First-principles data

compound & symmetry & system & method & remark & result \\
\hline
Mg2BaN2 & Pnma & - & r²SCAN & - & volume per atom 15.1 Å^3/atom \\
W2PO8F & C2 & - & HSE06+D3 & - & calculated bandgap energy 2.82 eV \\
Bi4NbO7Cl3 & Cm & - & r2SCAN+D4 & - & mass per unit volume 7.51 g/cm3; energy above the convex hull of competing phases 45 meV/atom \\
Au2Sr3 & R-3 & - & r2SCAN+rVV10 & - & mass per unit volume 6.70 g/cm3; energy above the convex hull of competing phases -10 meV/atom; cohesive energy 3.35 eV atom⁻¹; N(EF) 0.54 per eV per atom \\
LiZr2N3 & C2/c & - & DD-r2SCANH with spin-orbit coupling & - & DD-r²SCANH Eg(min. direct) − Eg(fundamental) 0.31 eV \\
In31AgCa15GeO64 & R3m & - & r²SCAN & - & volume per atom 14.2 Å^3/atom \\
Pt2Ir2Rb2GeSiAs2 & C2 & - & PBEsol & - & volume per atom 22.3 Å^3/atom \\
CaP2O6 & C2/c & - & r2SCAN+rVV10 & - & calculated bandgap energy 6.46 eV \\
Nb3Ni2Si & Imma & (011) surface, no spin & r²SCAN & - & surface energy 2.46 J/m² \\
Bi2InNi5 & I4/mmm & - & r²SCAN & - & volume per atom 17.7 Å^3/atom \\
TaCe2C2 & Immm & - & r²SCAN & - & ΔEf -0.36 eV atom⁻¹ \\
Al2ZnTe4 & I-4 & - & the study of doping limits (r2SCAN, against HSE06's band edges) & - & p-type pinning energy relative to the VBM 0.53 eV; upper limit of the Fermi level under n-type doping, measured down from the CBM 0.64 eV; lower of the two doping limits, each measured into the gap from its band edge 0.53 eV \\
Sr4SiTeSe & I212121 & - & r2SCAN+rVV10 & - & calculated bandgap energy 1.11 eV \\
Co2Si5 & P-3m1 & - & r²SCAN & - & net magnetic moment μ 0.00 Bohr magnetons per atom \\
Al3FeMnSi & Amm2 & - & r²SCAN & the magnetic order is undecided & net magnetic moment μ 0.00 Bohr magnetons per atom \\
PtMnZn37HgTe40 & Pm & - & r2SCAN+rVV10 & the magnetic order is undecided & maximum local magnetic moment 4.33 μB; volume magnetization μ0M 0.02 T; magnitude of the spin polarization at the Fermi level 39 %; energy of the lowest non-ferromagnetic order relative to the ferromagnetic state -13 meV per magnetic atom \\
IrCo & R-3m & - & r²SCAN & - & net magnetic moment μ 0.00 Bohr magnetons per atom \\
In2Sr6Ba3As6Te3 & Aem2 & neutral Te vacancy & r2SCAN+rVV10 & - & ΔM_tot per vacancy 0.94 μB \\
monoclinic ZnSiO3 pyroxene & - & - & HSE06 & - & calculated Eg^dir 5.71 eV \\
AuGe7V16O48 & P1 & - & r2SCAN+U & - & shear modulus G 80 GPa; Young's modulus E 210 GPa \\
BiIn8(2-1-11) surface & P-31m & - & r2SCAN+rVV10 & - & work function φ 4.02 eV \\
La2Ti3O9 & Cm & - & HSE06 & - & calculated bandgap energy 3.68 eV \\
LaPt5 & P6/mmm & - & r²SCAN & - & bulk modulus B0 195 GPa \\
GdSb17As6TeS35 & P1 & - & r2SCAN+rVV10 & - & ΔEf -0.34 eV atom⁻¹ \\
Pd6Ba9O2(11-20) surface & P-62m & - & r²SCAN & - & surface energy 0.39 J/m² \\
Ga2Mg5La10Ge3O29 & P1 & - & PET-MAD corrected by r2SCAN+U, by classical dynamics & - & O diffusion activation energy Ea (2% of O sites vacant, MD with a DFT-corrected MLIP) 0.57 eV; log10 of the O tracer diffusion coefficient (or its upper bound) at 1200 K with 2% O vacancies, from MD with a DFT-corrected potential -6.09 cm²/s; log O-ion conductivity (or upper bound) at 1200 K with 2% O vacancies -0.51 log₁₀ of S/cm \\
RhCuSrS3 & P-31m & - & HSE06 & - & calculated Eg^dir 2.11 eV; calculated band gap with SOC 1.62 eV \\
In4Tl2AuRbCs & I4mm & - & r2SCAN+rVV10 & - & weighted surface energy γ̄ (Wulff shape) 0.28 J/m²; proportion of the equilibrium particle surface occupied by the dominant facet type 57 %; flatness of the equilibrium crystal shape 2.54; degree of elongation of the equilibrium particle shape 1; sphericity of the Wulff shape 0.78; 5 nm particle formation energy -0.138 eV atom⁻¹ \\
Sn4Pt5Ta4Ge & I-4 & - & r²SCAN & - & net magnetic moment μ 0.00 Bohr magnetons per atom \\
Sn8NaK7O12 & R32 & - & HSE06 & - & volume per atom 21.1 Å^3/atom \\
Bi7La7CaTeO32 & P1 & - & r²SCAN & - & net magnetic moment μ 0.00 Bohr magnetons per atom \\
GeSiS4 & I-4 & - & r²SCAN & - & volume per atom 23.3 Å^3/atom \\